crystal, space group, functional, ε′(633 nm), imaginary permittivity ε″ at 633 nm
Sc8C3NS3, R-3m, r2SCAN, 8.4, 6.7
titanium tin sulfide (TiSnS₂), #194, r2SCAN, 3.7, 13
Pd₃Ag₄Bi intermetallic, #139, r2SCAN, -9.7, 16
LaZnGa₃ intermetallic, #107, r2SCAN, -2.8, 31
CoNi₅ intermetallic, #65, r2SCAN, -12, 24
calcium nickel phosphide (CaNi₄P₂), #166, r2SCAN, -3.3, 14
strontium calcium lanthanum selenide (SrCa₂LaSe₄), #10, r2SCAN+rVV10, 2.8, 0.69
calcium palladium gallium germanide (CaPdGaGe₂), #107, r2SCAN, -11, 9.7
niobium nickel silicide (Nb₉Ni₄Si), #140, r2SCAN, -5.3, 31
NaCuZrTe₂S, #12, r2SCAN, 9.5, 11
Ba2Mg4GaGe3, P-4m2, r2SCAN, 8.1, 11
Ta₁₄WMo intermetallic, #123, r2SCAN, -1.4, 10